PBEsol on HSE06 geometries run on monoclinic hafnium dioxide, substitutional tin on the hafnium site neighboring substitutional strontium on the hafnium site, charge -1, spin 1/2, about C1 symmetry, nucleus: O with 1 Sn at 1.99 Å, 1 Hf at 2.08 Å, 1 O at 2.12 Å and 1 Sr at 2.44 Å, 2.12 Å from the atom with the most spin (remark: this charge is never the stable one) finished: isotropic ¹⁷O hyperfine coupling a = -38.9 MHz, axial ¹⁷O hyperfine coupling b (A∥ = a + 2b) = -65.5 MHz, quadrupole coupling eQVzz/h of ¹⁷O = 6.10 MHz, net spin on the atom (in its Voronoi cell) = 0.416 electrons
HSE06 run on monoclinic ZrO2 (P21/c), Nb on Zr's site, charge 0, spin 1/2, about C1 symmetry, nucleus: O with 1 Nb at 2.00 Å and 2 Zr at 2.10 to 2.15 Å, 2.0 Å from the atom with the most spin finished: isotropic ¹⁷O hyperfine coupling a = 4.16 MHz, axial ¹⁷O hyperfine coupling b (A∥ = a + 2b) = -3.66 MHz, net spin on the atom (in its Voronoi cell) = 0.026 electrons, net s spin on the atom (in its PAW sphere) = -0.001 electrons